- single V atom on Se-deficient freestanding monolayer 1T-HfSe2, with a closest pair of Se atoms removed from the top and bottom surfaces: r²SCAN+rVV10 (remark: this method missed its lab check; the top is a crossing of two electronic states; the empty opening is metastable) transition-state energy relative to the isolated atom, for passage through the sheet -2.52 eV, saddle-point energy for V permeation through the sheet, relative to bulk V 2.39 eV, transition-state energy of through-layer migration, adatom on the pristine layer as reference 0.48 eV
- one Hf adatom on free-standing 1L 1H-MoS2 with one substitutional Nb (Nb_Mo): rev-vdW-DF2 on r²SCAN+rVV10 geometries (remark: the same calculation in r2SCAN+rVV10 missed its lab check) transition-state energy relative to the isolated atom, for passage through the sheet -1.39 eV, transition-state energy of through-layer migration, adatom on the pristine layer as reference 1.23 eV
- one Mo atom on a free-standing trigonal-prismatic (1H) MoTe2 monolayer lacking one Te atom in the upper face and the Te atom directly beneath it: rev-vdW-DF2 on r²SCAN+rVV10 geometries (remark: the same calculation in r2SCAN+rVV10 missed its lab check; the top is a crossing of two electronic states) transition-state energy relative to the isolated atom, for passage through the sheet -4.37 eV, transition-state energy of through-layer migration, adatom on the pristine layer as reference -3.18 eV
- Cr/1T-TiS2 monolayer with one upper-face S monovacancy (one Cr atom, no substrate): RPBE on r²SCAN+rVV10 geometries (remark: the same calculation in r2SCAN+rVV10 missed its lab check) transition-state energy relative to the isolated atom, for passage through the sheet -0.95 eV, transition-state energy of through-layer migration, adatom on the pristine layer as reference 1.94 eV